Simulation summary

According to rev-vdW-DF2 with HSE06 band edges, a substitutional S impurity at the N site in sinoite (disilicon dinitride oxide) (chemical potentials referenced to the elemental phases) (remark: not converged with the cell's size; not checked against measurements) has a defect formation energy with EF halfway between the VBM and CBM of 3.58 eV and an equilibrium charge state for a mid-gap Fermi level of 1 e.

According to HSE06, a substitutional Ta impurity at the Ge site in α-quartz germanium dioxide (space group P3_121) (chemical potentials referenced to the elemental phases) (remark: a hybrid suits this metal reservoir poorly; not checked against measurements) has a defect formation energy with EF halfway between the VBM and CBM of -4.07 eV, an equilibrium charge state for a mid-gap Fermi level of 1 e, an E_form at the VBM (q = +1) of -6.99 eV and an E_form at the VBM (q = -1) of 2.97 eV.

At the r2SCAN with HSE06 band edges level, a substitutional Sn impurity at the Y site in YAG (YAG) (chemical potentials referenced to the elemental phases) (remark: not checked against measurements) shows a defect formation energy with EF halfway between the VBM and CBM of 6.70 eV and an equilibrium charge state for a mid-gap Fermi level of 1 e.

According to HSE06, a substitutional Sn impurity at the Cd site in hexagonal cadmium selenide (chemical potentials referenced to the elemental phases) (remark: not checked against measurements) has a defect formation energy with EF halfway between the VBM and CBM of 0.97 eV, an equilibrium charge state for a mid-gap Fermi level of 2 e, an E_form at the VBM (q = +2) of -0.61 eV, an E_form at the VBM (q = +1) of 0.41 eV and an E_form at the VBM (q = 0) of 1.66 eV.

According to rev-vdW-DF2 with HSE06 band edges, a substitutional Si impurity at the Ge site in cristobalite-like germanium diselenide (space group I-42d) (chemical potentials referenced to the elemental phases) (remark: not checked against measurements) has a defect formation energy with EF halfway between the VBM and CBM of -0.54 eV and an equilibrium charge state for a mid-gap Fermi level of 0.00 e.

At the rev-vdW-DF2 with HSE06 band edges level, a substitutional As impurity at the O site in HfZrO4 (HZO) (space group P2_1) (ordered alloy, substitution at a 2a site surrounded by 2 zirconium, 1 hafnium and 1 oxygen atoms on average 2.21 Å away, atoms exchanged with the pure elemental phases) (remark: not checked against measurements) shows a defect formation energy with EF halfway between the VBM and CBM of 8.74 eV and an equilibrium charge state for a mid-gap Fermi level of 1 e.

At the r2SCAN+rVV10 with HSE06 band edges level, a substitutional Sn impurity at the Te site in α-germanium telluride (space group R3m) (chemical potentials referenced to the elemental phases) (remark: not checked against measurements) shows a defect formation energy with EF halfway between the VBM and CBM of 0.84 eV and an equilibrium charge state for a mid-gap Fermi level of -2 e.

At the r2SCAN with HSE06 band edges level, S on O's site in HfSiO4 (space group I41/amd) (with the pure elements as reservoirs) (remark: not checked against measurements) shows a defect formation energy with EF halfway between the VBM and CBM of 5.72 eV and an equilibrium charge state for a mid-gap Fermi level of 0.00 e.

According to r2SCAN with HSE06 band edges, interstitial Fe in HfO2 (space group P42/nmc) (with the pure elements as reservoirs) (remark: a lower state may be missing; not checked against measurements) has a defect formation energy with EF halfway between the VBM and CBM of 2.71 eV and an equilibrium charge state for a mid-gap Fermi level of 2 e.

At the HSE06 level, a substitutional K impurity at the Si site in 3C-silicon carbide (chemical potentials referenced to the elemental phases) (remark: not checked against measurements) shows a defect formation energy with EF halfway between the VBM and CBM of 10.08 eV, an equilibrium charge state for a mid-gap Fermi level of 1 e, an E_form at the VBM (q = +1) of 8.97 eV, an E_form at the VBM (q = 0) of 10.35 eV and an E_form at the VBM (q = -1) of 12.17 eV.

According to rev-vdW-DF2 with HSE06 band edges, Gd on Al's site in zinc-blende AlAs (space group F-43m) (with the pure elements as reservoirs) (remark: the guest's 4f shell is frozen; not checked against measurements) has a defect formation energy with EF halfway between the VBM and CBM of 0.22 eV and an equilibrium charge state for a mid-gap Fermi level of 0.00 e.

According to r2SCAN with HSE06 band edges, the Li interstitial in GeSi3 (space group P-4m2) (ordered alloy, chemical potentials referenced to the elemental phases) (remark: a lower state may be missing; not checked against measurements) has a defect formation energy with EF halfway between the VBM and CBM of -0.10 eV and an equilibrium charge state for a mid-gap Fermi level of 1 e.

According to rev-vdW-DF2 with HSE06 band edges, a substitutional C impurity at the Y site in Al3N4Y (space group Cm) (ordered alloy, chemical potentials referenced to the elemental phases) (remark: not checked against measurements) has a defect formation energy with EF halfway between the VBM and CBM of 3.46 eV and an equilibrium charge state for a mid-gap Fermi level of 1 e.

At the r2SCAN+rVV10 with HSE06 band edges level, a substitutional Zr impurity at the In site in zinc-blende indium phosphide (space group F-43m) (chemical potentials referenced to the elemental phases) (remark: not checked against measurements) shows a defect formation energy with EF halfway between the VBM and CBM of -0.67 eV and an equilibrium charge state for a mid-gap Fermi level of 1 e.

According to rev-vdW-DF2 with HSE06 band edges, interstitial Mg in zinc-blende CdS (space group F-43m) (with the pure elements as reservoirs) (remark: a lower state may be missing; not checked against measurements) has a defect formation energy with EF halfway between the VBM and CBM of -1.34 eV and an equilibrium charge state for a mid-gap Fermi level of 2 e.

At the rev-vdW-DF2 with HSE06 band edges level, Mg on Ge's site in zinc-blende GeSi (space group F-43m) (with the pure elements as reservoirs) (remark: not checked against measurements) shows a defect formation energy with EF halfway between the VBM and CBM of 2.19 eV and an equilibrium charge state for a mid-gap Fermi level of -1 e.

According to rev-vdW-DF2 with HSE06 band edges, a substitutional H impurity at the O site in cubic yttrium oxide (chemical potentials referenced to the elemental phases) (remark: not checked against measurements) has a defect formation energy with EF halfway between the VBM and CBM of 4.18 eV and an equilibrium charge state for a mid-gap Fermi level of 1 e.

According to r2SCAN with HSE06 band edges, a substitutional Sn impurity at the Si site in alpha-silicon nitride (6c Wyckoff site, 4 N neighbors at an average of 1.74 Å, chemical potentials referenced to the elemental phases (Δμi = 0)) (remark: not converged with the cell's size; not checked against measurements) has a defect formation energy with EF halfway between the VBM and CBM of 4.36 eV and an equilibrium charge state for a mid-gap Fermi level of 0.00 e.

At the HSE06 level, a substitutional F impurity at the S site in molybdenite (molybdenum disulfide) (space group P6_3/mmc) (chemical potentials referenced to the elemental phases) (remark: not checked against measurements) shows a defect formation energy with EF halfway between the VBM and CBM of -0.37 eV, an equilibrium charge state for a mid-gap Fermi level of 0.00 e, an E_form at the VBM (q = +1) of -0.88 eV, an E_form at the VBM (q = 0) of -0.37 eV and an E_form at the VBM (q = -1) of 0.99 eV.

According to rev-vdW-DF2 with HSE06 band edges, Se on S's site in 2H-WS2 (space group P63/mmc) (with the pure elements as reservoirs) (remark: not checked against measurements) has a defect formation energy with EF halfway between the VBM and CBM of 0.50 eV and an equilibrium charge state for a mid-gap Fermi level of 0.00 e.

According to HSE06, the B interstitial in ferroelectric orthorhombic zirconia (chemical potentials referenced to the elemental phases) (remark: a lower state may be missing; not checked against measurements) has a defect formation energy with EF halfway between the VBM and CBM of -0.34 eV, an equilibrium charge state for a mid-gap Fermi level of 3 e, an E_form at the VBM (q = +3) of -8.63 eV and an E_form at the VBM (q = -1) of 8.09 eV.

According to r2SCAN with HSE06 band edges, a substitutional C impurity at the W site in WO3 (tungsten trioxide) (space group P2_1/c) (chemical potentials referenced to the elemental phases) (remark: not checked against measurements) has a defect formation energy with EF halfway between the VBM and CBM of 7.66 eV and an equilibrium charge state for a mid-gap Fermi level of 2 e.

At the HSE06 level, a substitutional Er impurity at the Zr site in antiferroelectric lead zirconate (chemical potentials referenced to the elemental phases) (remark: a hybrid suits this metal reservoir poorly; the guest's 4f shell is frozen; not checked against measurements) shows a defect formation energy with EF halfway between the VBM and CBM of 1.08 eV, an equilibrium charge state for a mid-gap Fermi level of -1 e and an E_form at the VBM (q = -1) of 3.02 eV.

According to rev-vdW-DF2 with HSE06 band edges, the Si interstitial in rutile magnesium fluoride (space group P4_2/mnm) (chemical potentials referenced to the elemental phases) (remark: a lower state may be missing; an unsure finite-size correction; the guest may have taken a host atom's site; not checked against measurements) has a defect formation energy with EF halfway between the VBM and CBM of 3.92 eV and an equilibrium charge state for a mid-gap Fermi level of 2 e.

At the HSE06 level, the H interstitial in zinc-blende boron phosphide (space group F-43m) (chemical potentials referenced to the elemental phases) (remark: not checked against measurements) shows a defect formation energy with EF halfway between the VBM and CBM of 2.67 eV, an equilibrium charge state for a mid-gap Fermi level of 0.00 e, an E_form at the VBM (q = +1) of 1.70 eV, an E_form at the VBM (q = 0) of 2.67 eV and an E_form at the VBM (q = -1) of 3.99 eV.

According to r2SCAN with HSE06 band edges, interstitial Mg in zinc-blende AlP (space group F-43m) (with the pure elements as reservoirs) (remark: a lower state may be missing; not checked against measurements) has a defect formation energy with EF halfway between the VBM and CBM of 0.98 eV and an equilibrium charge state for a mid-gap Fermi level of 2 e.

According to HSE06, the H interstitial in Si2CN4 (silicon carbodiimide nitride) (space group Aea2) (chemical potentials referenced to the elemental phases) (remark: a lower state may be missing; not checked against measurements) has a defect formation energy with EF halfway between the VBM and CBM of 1.00 eV, an equilibrium charge state for a mid-gap Fermi level of -1 e, an E_form at the VBM (q = +1) of -1.71 eV and an E_form at the VBM (q = -1) of 3.91 eV.

At the HSE06 level, a substitutional Sn impurity at the B site in zinc-blende boron arsenide (chemical potentials referenced to the elemental phases) (remark: not checked against measurements) shows a defect formation energy with EF halfway between the VBM and CBM of 3.65 eV, an equilibrium charge state for a mid-gap Fermi level of 1 e and an E_form at the VBM (q = +1) of 2.74 eV.

At the r2SCAN with HSE06 band edges level, a substitutional Ge impurity at the Sn site in inverse spinel zinc orthostannate (space group P4_122) (chemical potentials referenced to the elemental phases) (remark: not checked against measurements) shows a defect formation energy with EF halfway between the VBM and CBM of 0.06 eV and an equilibrium charge state for a mid-gap Fermi level of 0.00 e.

According to r2SCAN with HSE06 band edges, Re on Sn's site in rutile SnO2 (space group P42/mnm) (with the pure elements as reservoirs) (remark: not checked against measurements) has a defect formation energy with EF halfway between the VBM and CBM of -0.50 eV and an equilibrium charge state for a mid-gap Fermi level of 2 e.

At the HSE06 level, a substitutional Mn impurity at the Al site in sapphire (alumina) (chemical potentials referenced to the elemental phases) (remark: a hybrid suits this metal reservoir poorly; not checked against measurements) shows a defect formation energy with EF halfway between the VBM and CBM of 3.04 eV, an equilibrium charge state for a mid-gap Fermi level of -1 e, an E_form at the VBM (q = +1) of 0.55 eV, an E_form at the VBM (q = 0) of 3.23 eV and an E_form at the VBM (q = -1) of 7.09 eV.

According to rev-vdW-DF2 with HSE06 band edges, a substitutional Co impurity at the Pb site in tetragonal perovskite lead titanate (chemical potentials referenced to the elemental phases) (remark: not checked against measurements) has a defect formation energy with EF halfway between the VBM and CBM of 2.07 eV and an equilibrium charge state for a mid-gap Fermi level of 1 e.